Calculated properties

binary-encounter-Bethe (BEB) theory on G0W0 levels//ωB97X-D3(BJ) run on gaseous BBr3(NCMe), name: (acetonitrile)tribromoboron (remark: not checked against measurements) finished: total cross section for ionization by electron impact at 70 eV = 22.1 Å², total cross section for ionization by electron impact at 100 eV = 20.8 Å², total cross section for ionization by electron impact at 200 eV = 15.7 Å², total cross section for ionization by electron impact at 500 eV = 8.88 Å², total cross section for ionization by electron impact at 1000 eV = 5.30 Å²
r2SCAN run on W-substituted rutile GeO2 (P42/mnm) ([W] = 1.5×10²¹ cm⁻³, 4.17% of Ge sites), q = 0 dopants in a periodic supercell, undoped-host r2SCAN lattice parameters, site symmetry D_2h, scalar-relativistic (remark: the same calculation in HSE06 missed its lab check; another form is close in energy, and other methods may prefer it; dopant states pin the Fermi level, so the carrier count is an estimate) finished: calculated energy gap change due to doping, between the band edges of host character = 0.203 eV
r2SCAN+rVV10 run on α-cristobalite SiO2(101) with 4.9 single silanols per nm², C atom (bonded to H and 3 C; one of 3 alike) of intact adsorbed La(iPrCp)3, coverage 0.61 per nm² finished: height along the surface normal, measured from the adsorbate-free slab's topmost heavy atom = 3.6 Å
PBEsol run on cubic Ta in Im-3m, #229, Mo randomly substituted for Ta, concentration of 12.0 per 100 host sites finished: ρ = 16.5 g/cm^3, (V − V_perfect)/V_perfect at equal number of lattice sites (uncertainty ≥ 0.5 pp) = -1.8 %
RPBE on r2SCAN geometries run on cubic CoSi2 in Fm-3m, #225, vacancy-mediated Zn diffusion, on the Si sublattice, in a pair with one Si vacancy (remark: not checked against measurements; a structure wasn't relaxed in its final electronic state; an upper bound; activation energies built on it missed their lab check) finished: E_m (3D) = 1.29 eV, highest saddle-point energy for solute jumps, relative to the most stable solute–vacancy pair = 0.80 eV
PBEsol run on a-InGaZnO4 surface at a coverage of 6.9 OH/nm², band of the O-H stretch of OH bonded to Ga (one mode per cell) at the reacting site before the step O-H* + O-ZnEt* → (O)2Zn* + C2H6 (earlier: ZnEt2 binds at O-H and loses Et as C2H6), 1.2 nm² surface cell (remark: one small patch, and a learned potential made the glass) finished: mean bond distance of the stretching bonds = 0.972 Å
HSE06 run on wurtzite AlN in P63mc, #186, Li-Ti pair (Li_Al–Ti_Al), charge 0, spin 1/2, about Cs symmetry, nucleus: N with 3 Al at 1.82 to 1.84 Å and 1 Li at 1.94 Å, 3.33 Å from the atom with the most spin, mean of 2 alike finished: ¹⁴N isotropic hyperfine coupling constant = 3.17 MHz, ¹⁴N anisotropic hyperfine constant b (A∥ = a + 2b) = 1.95 MHz, Voronoi atomic spin population ρ = 0.036 electrons, spin-up minus spin-down s occupation in the atom's PAW sphere = 0.002 electrons, p-projected spin magnetization within the atom's PAW sphere = 0.026 electrons
rev-vdW-DF2 on r2SCAN+rVV10 geometries run on amorphous LaAlO3 network, one H2 molecule, most favorable site in one cell, center to nearest glass atom 2.34 Å before insertion, shortest contact after insertion 2.10 Å for H–O (remark: not checked against measurements; a learned potential made the glass) finished: binding energy of the dissolved species in the host (free gas as zero, negative if bound) = 0.03 eV
transition-state theory on r2SCAN+rVV10 run on (110) face of germanium capped with hydrogen atoms, reaction H* + H* → H2(g) (recombinative desorption) at two top atoms that face each other across a trough (Ge-H and Ge-H), 1.36 nm² supercell (remark: this method missed its lab check on barriers) finished: log10 of the rate coefficient for crossing the barrier, in s⁻¹, at 300 °C = -0.5, log10 of the rate coefficient for crossing the barrier, in s⁻¹, at 400 °C = 1.8, log10 of the rate coefficient for crossing the barrier, in s⁻¹, at 500 °C = 3.5
transition-state theory with Eckart tunneling on ωB97M-V//ωB97X-D3(BJ) run on the gas-phase oxidative addition Rh(C2H4)(acac) + H2S → RhH(C2H4)(acac)(SH), acac: acetylacetonate (remark: this method missed its lab check on rates; in ωB97M-V at 300 °C it's limited by collisions, so only an upper bound; overstated, as the saddle lies below the reactants; may be far slower at low pressure) finished: log10 of the fraction of collisions leading to reaction at 100 °C (high-pressure limit) = 0.0, log10 of the fraction of collisions leading to reaction at 200 °C (high-pressure limit) = 0.0, log10 of the fraction of collisions leading to reaction at 300 °C (high-pressure limit) = 0.0, log10 of the fraction of collisions leading to reaction at 400 °C (high-pressure limit) = 0.0
r2SCAN+rVV10 run on otherwise bare GaAs(110), reaction H* + H* → H2(g) (recombinative desorption) at two bonded surface atoms (Ga-H and N-H), 1.35 nm² supercell finished: q_Bader of the reacting N atom at the TS = -1.50 e, q_Bader of the reacting Ga atom at the TS = 1.02 e
HISS run on interstitial H near the interface of Si3N4 on Si(111), 0.9 Å into the amorphous Si3N4 from interface 1, bonded to 1 N at charge +1, bonded to 1 N at charge -1 (remark: one site in one model; the H stays a proton, with its electrons on the stack's own atoms; the same calculation in HSE06 missed its lab check) finished: disproportionation energy U_eff for 2 D^q → D^(q+1) + D^(q−1), q = 0 = -0.91 eV
LAK on r2SCAN geometries run on ZnO (space group P63mc) doped with 1.2×10²¹ cm⁻³ Ce (2.78% of the Zn sublattice), neutral-dopant supercell, cell held at the pristine r2SCAN lattice, mirror-only site symmetry, spin-orbit coupling omitted (remark: the same calculation in HSE06 missed its lab check; another form is close in energy, and other methods may prefer it) finished: calculated band gap change of the undoped host at the same electron concentration in a jellium background = -0.009 eV, upward shift of the absorption onset energy (pristine host, same electron density, uniform neutralising background) = 1.313 eV, electron optical effective mass (undoped host, same electron concentration, jellium background) = 0.469 m_e, Drude plasma frequency of the pristine host with the same electron concentration and a uniform compensating background = 1.86 eV
RPBE//rev-vdW-DF2 run on the reaction CCHCHC(C)C* → CCHCHCC* + C* on Ir(211) precovered with 3.7 O per nm², 1.09 nm² cell (remark: not checked against measurements) finished: ΔE_rxn (species adsorbed separately) = -0.29 eV
B3LYP-D4/C-PCM run on the aqueous cleavage of the Si-C bond of Si(OH)2-CH2 in the ring Si(OH)2CH2(SiH2CH2) (a cluster model of SiC or SiCO) by HF, 3 further explicit waters, etchant at 1 mol/L, associative path (remark: this method missed its lab check) finished: Gibbs free energy increase at 25 °C between the two points that define the ωB97M-V barrier = 111.8 kJ/mol
PBE0-D3(BJ)/SMD//B3LYP-D4 run on NH4⁺-assisted Si–N cleavage by aqueous HF2⁻ in the Si(CH3)(NH2)2-NHSiH3 model of SiCN, extra explicit H2O: 3, etchant: 1 mol/L, preassociated, mechanism: associative, path: alternative to lowest found (remark: this method missed its lab check; ωB97M-V's Si-N barriers are far below those from measured etch rates) finished: Gibbs free energy barrier at 25 °C (largest rise from the reactants or any preceding minimum) = 44.1 kJ/mol
r2SCAN run on SiGe (F-43m) with a substitutional oxygen concentration of 1.5×10²¹ cm⁻³ (6.25% of the silicon sublattice), ordered alloy, periodic array of neutral dopants, at the undoped r2SCAN lattice, site symmetry mm2, no spin-orbit coupling (remark: not checked against measurements; the host is distorted throughout the cell; another form is close in energy, and other methods may prefer it; other states lie between the host-like edges; its carriers are neither clearly free nor bound) finished: calculated energy gap change due to doping, between the band edges of host character = 0.514 eV
r2SCAN run on rhodium interstitial in amorphous Hf2Si2O5N2, q = 0 e, averaged over the simulation cells (remark: a learned potential made the glass) finished: Bader charge of rhodium (Rh) at the beginning of the diffusion hop = 0.03 e, total magnetic moment in the initial state of migration = 1 Bohr magnetons, minimum Rh–neighbour separation at the beginning of the migration path = 2.12 Å, distortion energy of the amorphous matrix in the initial state of migration = 0.99 eV
r2SCAN run on an O vacancy near the interface of amorphous Al2O3 on ZnO(11-20), 2.3 Å into the ZnO from interface 1, total charge +2, reaction: H in the O vacancy + H on a nearby anion → the vacancy + H2 (remark: one path at one site in one model; the H2 is bound to the site; the end is hardly a minimum; not checked against measurements) finished: E_TS − E_FS = 0.01 eV, energy of reaction (final minus initial state) = 1.08 eV
rev-vdW-DF2 run on hydroxylated hexagonal La2O3(0001), with 10.0 OH per nm², band of the O-H stretch of OH bonded to Hf and La (one mode per cell) at the reacting site after the step O-H* + O-HfCl3* → (O)2HfCl2* + HCl (earlier: HfCl4 binds at O-H and loses Cl as HCl), 1.2 nm² cell (remark: one of several forms of this termination; the product may have lower forms) finished: mean bond distance of the stretching bonds = 0.973 Å
HSE06 run on c-BAs, Rh replacing B (Rh_B) finished: luminescence band width at 300 K for capture of an electron by the defect with charge +1 = 0.34 eV
r2SCAN ΔSCF run on amorphous Ga2O3, O atom (of a hydroxyl; neighbours Ga at 1.85 Å (which has 4 O), Ga at 1.93 Å (5 O); H at 1.021 Å; 1.02 Å from the defect) at interstitial H (charge +1; as a hydroxyl; nearest metals Ga at 2.3 Å, Ga at 2.3 Å, Ga at 2.5 Å, Ga at 2.5 Å and Ga at 3.1 Å) (remark: a learned potential made the glass; without the cell's charged background, about 0.2 eV higher per unit of positive charge) finished: core-electron binding energy shift ΔCEBE of O 1s from the O mean in the defect-free film = 0.77 eV
optB88-vdW on rev-vdW-DF2 geometries run on clean NiAl(110) surface, ordered monolayer of the amine C4H11N (R-NH2 → RNH2*, R = butyl), molecular coverage 4.33 nm⁻², 1 per periodic cell (remark: this kind of calculation missed its lab check; such changes were mostly too negative; noisy by about 0.05 eV) finished: ΔΦ = -2.88 eV
ωB97X-D3(BJ) run on initial complex of BH(CH3)2 with AlH3 on the gas-phase ligand-exchange pathway to BH2CH3 + AlH2(CH3), singlet spin state finished: B-C bond length (bond that breaks during the reaction) = 1.60 Å, MBO of the B–C bond that breaks in the reaction = 1.23, Al-H bond length (bond that breaks during the reaction) = 1.72 Å, MBO of the Al–H bond that breaks in the reaction = 0.47, B–H distance (bond formed in the reaction) = 1.32 Å, B–H Mayer BO (bond made in the reaction) = 0.46